First-principles data

Task: estimate the HSE06 result for Ga4Al3MnCo8 [Pm-3m].
Answer: computed E_gap 0.0 eV

Q: What does PET-OMAD-S (machine-learned potential) give for a neutral arsenic vacancy in ScSrAs [P4/nmm] (48-site supercell, all Δμ = 0 relative to the elemental phases)?
A: The E_form is 3.8 eV.

Q: What does HSE06 give for the (110) surface of HfTiAg2 [P4mm] (4.7 Å film)?
A: The near-Fermi-level density of states (DOS, window half-width ≈ 0.2 eV) is 0.811 states/eV per atom.

Q: What does r²SCAN give for S substituting for N in Nb2WCN2 [P-6m2] (1 in 8)?
A: The lattice parameter along the a axis is 2.980 Å, the lattice parameter c is 8.752 Å, the average distance from the impurity site to the 6 nearest atoms is 2.346 Å and the lattice volume change on a per-atom basis is 3.544 %.

Q: What does LDA give for a neutral Hg vacancy in RhHg2 [P4/mmm] (24-atom cell)?
A: The near-Fermi-level density of states (DOS, window half-width ≈ 0.4 eV) is 0.517 states/eV per atom.

Q: What does BEEF-vdW give for Au4PdU [F-43m]?
A: The near-Fermi-level density of states (DOS, window half-width ≈ 0.4 eV) is 2.482 states/eV per atom.

Task: estimate the GGA-PBEsol result for GaAlO2 [Imm2].
Answer: mass density 4.037 g cm⁻³, mean nearest-neighbor separation 1.930 Å, mean interatomic distance between gallium and its 4 nearest neighbouring atoms 2.055 Å and mean interatomic distance between aluminum and its 4 nearest neighbouring atoms 1.892 Å

Q: What does mTASK give for a (100)-oriented sodium monouranate surface [Pbam] (film thickness 14.2 Å)?
A: The electron affinity χ is 3.2 eV.

Task: estimate the r²SCAN result for a (110)-oriented Pd5Te surface [C2/m] (film thickness 9.2 Å).
Answer: E_vac − E_F 4.9 eV

Task: estimate the r²SCAN+D3(BJ) result for Ga3AlGe4Se4 [Pm].
Answer: V/N 24 Å3/atom

Task: estimate the GGA-PBEsol result for the (001) surface of Fe2Co [Fmmm] (5.9 Å film).
Answer: magnetic moment per atom 2.4 μB/atom

Task: estimate the HSE06 result for strontium arsenide [Immm].
Answer: ΔE_f -1.2 eV atom⁻¹
Experimentally, Sr3As2 (phase not stated) has a formation enthalpy of -147.3 kcal/mol (298 K).